Computed values

| Formula | Case | Method | Remark | +2/+1 CTL relative to the Al0.25Ga0.75N VBM [eV] | Trap level (+2/+1) below E_C of Al0.25Ga0.75N [eV] | Defect level (+2/+1) above E_V of a-Si3N4 [eV] | E_C − E_t (+2/+1, a-Si3N4) [eV] |
|---|---|---|---|---|---|---|---|
| V_Ga near the interface of Si3N4 on polar Al0.25Ga0.75N surfaces | interface 1, metal-polar (0001) surface of Al0.25Ga0.75N adjoining Si3N4: site 5.8 Å within Al0.25Ga0.75N, bonded to 4 N | HSE06 hybrid DFT | one site in one model; a metastable level; the defect moves or rebonds away from this site; a broken-symmetry spin state; this method missed its lab check | 1.48 | 2.24 | 0.65 | 3.79 |